DFT results

According to r²SCAN+rVV10, trigonal Bi1 Cl1 Po1 (P3m1) has an electron effective mass in the ab plane of 0.11 m_e and an electron m* (∥ c) of 0.36 m_e.

According to r2SCAN, LaCu2O4 (C2/c) has an electron effective mass along the b axis of 0.78 m_e, a conduction-band effective mass at 17° from the c axis of 0.88 m_e and an electron eff. mass (17° off the (100) normal) of 9.7 m_e.

At the r²SCAN+U level, Ba2Fe3F10 (P21/c) shows an electron effective mass along the b axis of 6.8 m_e, an effective electron mass at 12° to the ab-plane normal of 8.5 m_e and an electron effective mass m<sub>e</sub>* at 12° from a of 8.9 m_e.

According to r²SCAN+rVV10, hexagonal Ce1 H2 I4 Pu1 (P-6m2) has an electron effective mass in the ab plane of 7.7 m_e.

According to r2SCAN, monoclinic B10 Na2 O17 Tl2 (C2/c) has an electron effective mass along the b axis of 1.8 m_e, a conduction-band effective mass at 2° from the c axis of 3.3 m_e and an electron eff. mass (2° off the (100) normal) of 17 m_e.

At the r²SCAN+rVV10 level, trigonal ordered MoSe<sub>1.5</sub>S<sub>0.5</sub> (P3m1) shows an electron effective mass in the ab plane of 0.51 m_e and an electron m* (∥ c) of 9.4 m_e.

According to r2SCAN, Tl2Te3O7 (P-1) has an electron effective mass along a direction 11° from [01−1] of 0.54 m_e, an electron effective mass along a direction 25° from [011] of 0.76 m_e and an electron effective mass m<sub>e</sub>* at 17° from a of 3.4 m_e.

At the r²SCAN+rVV10 level, rhombohedral Dy1 Ga1 I6 Tl2 (R3) shows an electron effective mass in the ab plane of 1.6 m_e and an electron m* (∥ c) of 0.82 m_e.